Simulation summary

monoclinic MgHf$_{2}$Zr$_{2}$ (C2/c) by r²SCAN → reflectance (λ = 450 nm) 56 %, reflectance (λ = 550 nm) 57 %, reflectance (λ = 633 nm) 56 %, reflectance (λ = 650 nm) 56 %
TiMnFe2 (P4/mmm) by r²SCAN → reflectance (λ = 450 nm) 55 %, reflectance (λ = 550 nm) 53 %, reflectance (λ = 633 nm) 54 %, reflectance (λ = 650 nm) 54 %